First-principles data

Formula & Symmetry & Case & Functional & Remark & E_form [eV] \\
\hline
ordered Ge2Sn0.5Si0.5N4 & R3m & neutral vacant N site (next to 3 Ge and 1 Sn), 28-atom supercell, referenced to the pure elements & LDA & doubtful: it includes the strain energy of another functional's geometry & 2.2 \\
α-LiH2N & I-4 & neutral vacant Li site (14-fold site), 32-atom supercell, referenced to the pure elements & LDA & doubtful: it includes the strain energy of another functional's geometry & 3.7 \\
AgSe & F-43m & neutral Ag vacancy, 32-atom cell, Ag-rich & PBEsol & doubtful & 1.0 \\
HfGeO4 & Cmmm & neutral O vacancy (next to 1 Ge and 2 Hf), 24-atom cell, from the pure elements & r2SCAN & doubtful: it includes the strain energy of another functional's geometry & 5.6 \\
HfTiSi4 & Amm2 & neutral Ti vacancy, 30-atom cell, from the pure elements & rev-vdW-DF2 & doubtful: it includes the strain energy of another functional's geometry & 2.8 \\
rhombohedral WS2 & - & neutral S antisite on the W site, 36-atom simulation cell, W-rich chemical potentials & PET-OMat-S (machine-learned potential) & doubtful: it includes the strain energy of another functional's geometry & 7.1 \\
TiSiO4 & F-43m & neutral Ti self-interstitial, 24-atom supercell, referenced to the pure elements & PBEsol & doubtful & 3.0 \\
ordered Zr0.5Ti0.5N & R-3m & neutral vacant Ti site, 32-atom supercell, referenced to the pure elements & r2SCAN & doubtful: it includes the strain energy of another functional's geometry & 3.3 \\